rock salt GaN with Ca on 16.7% of the cation sites and Ta on 8.33% of the cation sites, stress-free, one quasi-random Ga36Ca8Ta4N48 cell by r2SCAN+rVV10 -> volume per cation 21.81 Å³
Ti2N (space group No. 136), Au diffusing by the vacancy mechanism, on Ti's site, paired with a vacancy of Ti by optB86b-vdW on r2SCAN geometries (remark: not checked against measurements; the host rearranges differently round the pair and the lone vacancy) -> vacancy–solute binding energy, positive for attraction 1.56 eV